## trigonal Hf6PdAs2 (P31m, No. 157), zirconium on the hafnium site (ZrHf) (4-fold site), site fraction 1/18
DFT-HSE06 results
ΔE_sub: -0.1 eV

## rhombohedral LaYO2 (10-10) (R-3m, No. 166), film 11.0 angstroms in thickness
HSE12s results
remark: doubtful
E_vac − EF: 2.6 eV

## monoclinic GdCoB2 (Cc, No. 9)
BEEF-vdW results
total magnetic moment per atom: 1.7 Bohr magnetons per atom

## tetragonal YZrCo2 (P4/mmm, No. 123)
DFT (LDA) results
total magnetic moment per atom: 0.0 Bohr magnetons per atom

## monoclinic Zr4ZnO2 (P2_1/m, No. 11), neutral zinc vacancy (VZn), simulation box of 28 atoms
HISS results
DOS within ~0.4 eV of EF: 0.382 states/eV per atom

## monoclinic V5Cr6MoGe4 (C2, No. 5)
DFT-HSE06 results
remark: doubtful: it includes the strain energy of another functional's geometry
mixing energy relative to Cr3Mo3Ge2 and V3Cr3Ge2 in the R32 structure: 0.083 meV per atom

## hexagonal TiCoSn (P6_3/mmc, No. 194), neutral titanium on the cobalt site (TiCo), simulation box of 36 atoms
mBEEF results
DOS within ~0.4 eV of EF: 0.821 states/eV per atom

## orthorhombic TiTa2B4 (Immm, No. 71), tungsten on the tantalum site (WTa), site fraction 1/10
SOGGA results
DOS within ~0.4 eV of EF: 0.218 states/eV per atom